DFT results

We ran PBEsol on HSE06 geometries on N_O-Ge_In in bixbyite In2O3 (charge +1, spin 1/2, on the In site with 6 O at a mean 2.18 Å, about C1 symmetry, nucleus: O with 4 In at 2.14 to 2.23 Å, 2.85 Å from the atom with the most spin) (remark: this charge is never the stable one) and found that its ¹⁷O isotropic hyperfine coupling constant is -6.60 MHz, its b(¹⁷O) in A∥ = a + 2b is -9.81 MHz, its nuclear quadrupole coupling constant of ¹⁷O is 0.84 MHz and its net unpaired spin inside the atomic Voronoi polyhedron is 0.059 electrons.

When a Cl_i center in wurtzite GaN (P6_3mc) is calculated with DFT-r2SCAN, the QTAIM charge of the Cl atom with the defect in the +1 charge state is -0.17 e and the QTAIM charge of the Cl atom with the defect in the -1 charge state is -0.74 e.

When a 2-atom Co cluster on bare TaC(100) (lowest form found, unreacted with the surface) is calculated with RPBE (remark: the same calculation in r2SCAN+rVV10 missed its lab check; its magnetic state differs between methods), the island binding energy per atom with respect to well-separated adatoms (> 0 if bound) is 0.58 eV, the ΔE for detaching one adatom to infinite separation on the surface is 1.16 eV, the per-atom energy with the bulk metal as zero is 1.11 eV and the Eb = (E_slab + n E_atom − E_cluster/slab)/n is 3.24 eV.

We ran PBEsol on HSE06 geometries on V_Si-Sn_Si in diamond cubic Si (charge 0, spin 1, about D3d symmetry, nucleus: Sn with 6 Si at 2.86 Å, part of the defect, 2.86 Å from the atom with the most spin) (remark: the ground state is unsure; the isotropic part lacks core polarization) and found that its isotropic component of the tin-119 hyperfine tensor is 176 MHz and its anisotropic ¹¹⁹Sn hyperfine coupling constant b (A∥ = a + 2b) is -2.87 MHz.

We ran DFT-r2SCAN on wurtzite AlN with Sc on 33.3% of the cation sites, with the dopants filling whole columns along c (stress-free, Al32Sc16N48 cell, uniform polarization reversal through the layered hexagonal structure) (remark: the same calculation in r2SCAN+rVV10 missed its lab check; real films switch at far lower fields) and found that its Ec,int from the path's maximum slope, forward direction is 17.7 MV/cm and its intrinsic Ec from the steepest slope of the path (backward) is 17.7 MV/cm.

When the reaction NH* → H* + N* on Ru(0001) precovered with 5.9 NH per nm² (1.02 nm² cell) is calculated with harmonic transition-state theory on rev-vdW-DF2 (remark: this method missed its lab check on clean surfaces' barriers), the log10 of the rate constant of the forward reaction in s⁻¹ at 200 °C is 1.6, the log10 of the rate constant of the forward reaction in s⁻¹ at 300 °C is 3.6, the log10 of the rate constant of the forward reaction in s⁻¹ at 400 °C is 5.1 and the log10 kb (s⁻¹ per site, unit coverages) at 300 °C is 1.5.

We ran PBE0-D3(BJ)//ωB97X-D3(BJ) on the gas-phase ion-pair dissociation e⁻ + TaI2 → TaI⁺ + I⁻ + e⁻ (remark: not checked against measurements; a ground state's spin is unsure) and found that its thermodynamic threshold energy at 0 K is 7.93 eV.

We ran B2GP-PLYP-D3(BJ)//ωB97X-D3(BJ) on the gas-phase dissociation InMe2(NC4H8) → InMe(NC4H8) + CH3 (ligand: pyrrolidino) (remark: not checked against measurements) and found that its bond cleavage energy at 0 K is 2.66 eV.

When the isolated neutral Sb–Re diatomic system (head-on approach along the lowest potential curve found, at the stated c.m. energy) is calculated with scalar-relativistic Hartree-Fock (remark: not checked against measurements; lacks spin-orbit coupling, which matters here), the classical turning point at 1 eV is 2.327 Å, the classical turning point at 3 eV is 2.119 Å, the classical turning point at 10 eV is 1.854 Å, the classical turning point at 30 eV is 1.585 Å, the classical turning point at 100 eV is 1.273 Å and the classical turning point at 300 eV is 1.004 Å.

When the wet-etch step in which aqueous H3PO4 breaks the Ge-O bond of GeH2(GeH3)-OH (a cluster representing germanium) (with 3 extra explicit water molecules and 1 M etchant, via an associative route) is calculated with PBE0-D3(BJ)/SMD//B3LYP-D4 (remark: this method missed its lab check), the Gibbs energy of activation at 25 °C taken as the largest increase from the reactants or any preceding minimum is 46.3 kJ/mol and the common logarithm of the transition-state theory (TST) rate per bond per second in 1 molar etchant at 25 °C is 4.7.

When an Al atom (in C2H6Al; bonded to 2 C, and to Ge of the surface) of reacted AlMe3 (split into C2H6Al (on Ge) and CH3 (on Si)) on H-terminated Si0.5Ge0.5(100)-(2×1) (one H per dimer atom) (coverage 0.82 × 10¹⁴ cm⁻²) is calculated with HSE06 ΔSCF on r²SCAN+rVV10 geometries (remark: not checked against measurements; one random arrangement of the alloy; other products may be lower), the binding-energy shift ΔEB of the Al 2p3/2 level relative to Al with 3 C neighbors in gaseous Me3Al is -1.70 eV.

When the isolated neutral Ni–Zr diatomic system (lowest state found, classical two-body scattering using the repulsive portion of V(R), COM collision energy) is calculated with scalar-relativistic CCSD(T) (remark: not checked against measurements; less sure, as one determinant describes the pair poorly), the momentum-transport cross section for collisions at 100 eV is 3.65 Å², the momentum-transport cross section for collisions at 300 eV is 2.36 Å², the momentum-transport cross section for collisions at 1000 eV is 1.36 Å² and the momentum-transport cross section for collisions at 3000 eV is 0.722 Å².

We ran r²SCAN with a full core hole on a hydroxyl's O at interstitial H (charge +1) in amorphous In-Ga oxide (In:Ga = 1:1) (remark: such values missed their lab check; a learned potential made the glass; some sites include a lasting rearrangement of the glass) and found that its photon energy at which the O K-edge absorption cross-section rises to 0.25 Mb (mean of the 3 sites where the absorber is bonded to 3 In, 1 eV broadening, calibrated on the experimental ZnO peak) is 533.37 eV, its mean O K-edge absorption threshold energy over the 4 sites coordinated to 1 In and 1 Ga (defined at 0.25 Mb, 1 eV broadening, energy axis calibrated on the measured ZnO peak) is 533.09 eV, its mean O K-edge centroid energy for 16 sites (528–548 eV window, 1 eV broadening, calibrated against the experimental ZnO peak) is 539.49 eV, its O K-edge absorption centroid (528–548 eV, 1 eV broadening, calibrated to the measured ZnO peak, minimum over 16 sites) is 538.89 eV, its max E_centroid across 16 sites for O K-edge XAS (528–548 eV, 1 eV broadening, calibrated on the measured ZnO peak) is 539.79 eV and its site-to-site scatter of the normalized first moment of the O K-edge absorption spectrum (1σ, 16 sites) is 0.29 eV.

When Br on O's site in alpha-quartz SiO2 (P3221) (net spin 0 μB at charge +1 and 1 μB at charge 0) is calculated with DD-r²SCAN, the (+/0) donor level above the valence band is 7.16 eV and the (+/0) donor level below the conduction band is 3.42 eV.

We ran LAK on r²SCAN geometries on an O atom (bonded to 2 In and 2 Zn at 2.06 to 2.41 Å) in amorphous indium zinc oxide with an atomic In:Zn ratio of 1:1 (pristine structure from quench run 1) (remark: such values missed their lab check; a learned potential made the glass) and found that its C_Q (e²qQ/h) of ¹⁷O is -1.39 MHz.

When the Ti-P pair (Ti on Cu's site and P on Cu's site) in Cu (Fm-3m) (cell with 108 lattice sites, actual separation 4.45 Å, nominal site separation 4.37 Å, 2 mutual host neighbours) is calculated with RPBE on rescaled r²SCAN geometries (remark: the same calculation in r2SCAN missed its lab check on indium's pairs in Cu and Ag), the binding energy of the complex (positive if association is favoured) is 0.039 eV.

We ran DFT-r2SCAN on a Ga atom (neighbours O at 1.81, 1.82 and 1.83 Å; H at 1.73 Å; nearest metal Zn at 3.15 Å; 1.73 Å from the defect) at an O vacancy holding two H (charge +1; as two H on metals; the missing O was bonded to 1 Ga and 2 Zn; nearest metals Zn at 1.8 Å, Ga at 2.2 Å, Zn at 2.5 Å, Zn at 3.3 Å and Ga at 3.7 Å) in a-InGaZnO4 at a low density of 5.53 g/cm³ (remark: a learned potential made the glass; the structure isn't a minimum in HSE06; this form is never the stable one in HSE06) and found that its local s spin magnetization inside the PAW sphere is -0.002 electrons, its on-site p spin magnetisation within the PAW radius is 0.010 electrons and its d-orbital spin population in the atom's PAW sphere is 0.011 electrons.

When C–H bond scission of adsorbed CH to C* and H* on Ir(111) is calculated with r²SCAN+rVV10//rev-vdW-DF2 (remark: not checked against measurements), the ΔE of reaction with adsorbates at infinite separation is 0.37 eV.

When O trapped at a vacancy of Ti in TiAl (P4/mmm) (2 Al and 3 Ti around the O atom, energy to form the vacancy counted, O2 gas as the O source, removed Ti placed in a pure Ti reservoir) is calculated with DFT-r2SCAN (remark: not checked against measurements; run without spin, though r2SCAN would give the crystal moments), the solution energy without ZPE correction is -2.09 eV and the solution energy E_sol including zero-point energy is -2.07 eV.

We ran r²SCAN+rVV10 on the reaction MoO2Cl2 → MoO2Cl* + Cl* at a full inhibitor layer of butanal (bound by butanal → C4H7O* + ½ H2; 5.9 per nm²), less one molecule per cell, on bare molybdenum(110) (1.54 nm² supercell) (remark: not checked against measurements; the top may be a constrained point on the way into the layer) and found that its apparent barrier (transition state vs. separated reactants) is -0.90 eV.

When O_i-C_Ge in diamond-cubic Ge (Fd-3m) (at the measured lattice, charge 0, atom: Ge with 1 O at 1.77 Å, 1 C at 2.05 Å and 2 Ge at 2.49 Å, 1.8 Å from the defect) is calculated with r²SCAN ΔSCF (remark: such values missed their lab check; one k-point can split like atoms by about 0.3 eV), the initial-state contribution to the Ge 2p core-level shift relative to the perfect crystal is 0.20 eV and the final-state contribution to the Ge 2p core-level shift relative to the perfect crystal is 0.35 eV.

When single-layer h-BN (no substrate) with Al_B next to V_N is calculated with DFT-HSE06 (remark: the conduction band edge is a weakly bound state; such values missed their lab check), the (+/0) donor level below the conduction band is 3.96 eV and the (0/-) acceptor level below the conduction band is 1.31 eV.

When a surface O atom (bonded to H and Al, and to Al of the adsorbate; level with the adsorbate-free surface's top heavy atom) beside intact adsorbed Al(NMe2)3 on a-Al2O3 with OH coverage of 7.2 nm⁻² (coverage 0.90 × 10¹⁴ cm⁻²) is calculated with r²SCAN on r²SCAN+rVV10 geometries (remark: one small patch, and a learned potential made the glass; the surface is metastable, as it has a lower form; at best metastable, as a reacted form is lower; a bond of the surface opens), the net Bader charge of the oxygen atom in the ground state is -1.51 e and the Q_Bader of O (final state, incl. core-hole charge) is -0.92 e.

When splitting of chemisorbed TaF2 into adsorbed TaF and a fluorine adatom on Si-terminated TaSi2(10-12) is calculated with harmonic transition-state theory on RPBE//rev-vdW-DF2, the log10 of the rate constant of the forward reaction in s⁻¹ at 200 °C is 10.2, the log10 of the rate constant of the forward reaction in s⁻¹ at 300 °C is 10.5, the log10 of the rate constant of the forward reaction in s⁻¹ at 400 °C is 10.8 and the log10 kb (s⁻¹ per site, unit coverages) at 300 °C is 9.1.